First-principles data

1. Lu3YO6 (Ia-3): r2SCAN density 8.34 g/cm³, energy above competing phases 1 meV/atom, cohesive energy 7.28 eV/atom
2. Ni₃GeSi₅ (P3̄m1): r2SCAN density 5.35 g/cm³, energy above competing phases 35 meV/atom, cohesive energy 4.88 eV/atom, states at Fermi level 0.28 per eV per atom
3. Ti₂TaO₂N (Pm): r2SCAN density 8.42 g/cm³, cohesive energy 6.93 eV/atom, states at Fermi level 0.101 per eV per atom
4. HfFe₂Si₂ (I4/mmm): r2SCAN density 8.22 g/cm³, states at Fermi level 0.25 per eV per atom
5. ZnInF₃ (Pm3̄m): r2SCAN density 5.65 g/cm³, cohesive energy 3.54 eV/atom
6. Ti₂₅Mo₅N₂₉ (P4/m): r2SCAN density 6.06 g/cm³, energy above competing phases 29 meV/atom, cohesive energy 6.51 eV/atom, states at Fermi level 0.39 per eV per atom
7. Al₂SiB₂ (P6₃cm): r2SCAN density 2.77 g/cm³, energy above competing phases 3 meV/atom, cohesive energy 4.88 eV/atom
8. HfGe₅₃ (F4̄3m): r2SCANh density 5.41 g/cm³, energy above competing phases 61 meV/atom
9. TaCoSi (Pnma): PBEsol density 11.46 g/cm³, energy above competing phases -118 meV/atom, states at Fermi level 0.24 per eV per atom
10. Y₂MgB₄O₁₀ (P2₁/c): r2SCAN density 4.38 g/cm³, energy above competing phases 3 meV/atom, cohesive energy 6.84 eV/atom
11. LuSiBO₅ (P2₁/c): r2SCAN density 5.93 g/cm³, energy above competing phases 74 meV/atom, cohesive energy 6.82 eV/atom
12. LaB₇C₃N₄ (P6₃/m): r2SCAN density 2.67 g/cm³, energy above competing phases 88 meV/atom, cohesive energy 6.80 eV/atom
13. Ca₂SeS (P6₃/mmc): r2SCAN density 3.21 g/cm³, energy above competing phases 41 meV/atom, cohesive energy 4.77 eV/atom
14. TiNi5Te2 (I4/mmm), no spin: r2SCAN density 7.47 g/cm³, cohesive energy 4.27 eV/atom, states at Fermi level 0.977 per eV per atom
15. Hg₁₇Te₂ (P3̄m1): r2SCAN+rVV10 density 11.93 g/cm³, cohesive energy 0.91 eV/atom, states at Fermi level 0.28 per eV per atom
16. CoGa₃ (P4₂/mnm): r2SCAN+rVV10 density 7.36 g/cm³, energy above competing phases -30 meV/atom, cohesive energy 3.72 eV/atom, states at Fermi level 0.20 per eV per atom
17. Li₂Cr₂O₇ (P1̄): r2SCAN+rVV10 density 2.82 g/cm³, cohesive energy 4.78 eV/atom
18. Ti₂TaC₂Bi (P6₃/mmc): r2SCAN density 9.98 g/cm³, energy above competing phases 69 meV/atom, cohesive energy 6.49 eV/atom, states at Fermi level 0.47 per eV per atom
19. ThAl₄C₄ (I4/m): r2SCAN density 5.72 g/cm³, energy above competing phases -28 meV/atom, cohesive energy 5.97 eV/atom
20. Mg2SnSe4 (Fd-3m): r2SCAN+rVV10 density 4.68 g/cm³, energy above competing phases 52 meV/atom, cohesive energy 3.52 eV/atom
21. Sr3MgGeTe2 (P4/nmm): r2SCAN+rVV10 density 4.48 g/cm³, energy above competing phases 36 meV/atom, cohesive energy 3.80 eV/atom
22. Ta5B2C4 (Immm): r2SCAN density 14.09 g/cm³, energy above competing phases 395 meV/atom, cohesive energy 7.83 eV/atom, states at Fermi level 0.27 per eV per atom
23. Sr3Hg9TeS11 (C2): r2SCAN+rVV10 density 6.94 g/cm³, energy above competing phases 19 meV/atom, cohesive energy 2.82 eV/atom
24. Fe2Co3Al (P-3m1): r2SCAN density 7.66 g/cm³, energy above competing phases -1 meV/atom, cohesive energy 4.86 eV/atom, states at Fermi level 0.15 per eV per atom
25. Ag₄SbTe (R3m): r2SCAN+rVV10 density 8.23 g/cm³, energy above competing phases 93 meV/atom, cohesive energy 2.94 eV/atom, states at Fermi level 0.30 per eV per atom
26. Ge₂P₂S₆ (R3̄): r2SCAN+rVV10 density 3.00 g/cm³, energy above competing phases 62 meV/atom, cohesive energy 3.61 eV/atom
27. Lu₇TiPt₁₆Cu₈ (P4/mmm): r2SCAN density 16.04 g/cm³, energy above competing phases 23 meV/atom, cohesive energy 5.80 eV/atom, states at Fermi level 0.21 per eV per atom
28. CsCl-type ScRu: r2SCAN density 7.45 g/cm³, energy above competing phases -34 meV/atom, cohesive energy 5.72 eV/atom, states at Fermi level 0.76 per eV per atom; vs lab value: density 7.4 g/cm³ (B2)
29. Ba₄RuO₅ (Immm): SCAN density 6.36 g/cm³, states at Fermi level 0.17 per eV per atom
30. CaPt₂Al₂ (I4/mmm): r2SCAN density 8.59 g/cm³, energy above competing phases -23 meV/atom, cohesive energy 5.23 eV/atom, states at Fermi level 0.39 per eV per atom
31. TlBiS2 (C2/m): r2SCAN density 7.25 g/cm³, energy above competing phases 32 meV/atom, cohesive energy 3.03 eV/atom
32. Fe₂CoSn (Cmcm): r2SCAN density 8.52 g/cm³, energy above competing phases 191 meV/atom, cohesive energy 4.25 eV/atom, states at Fermi level 0.44 per eV per atom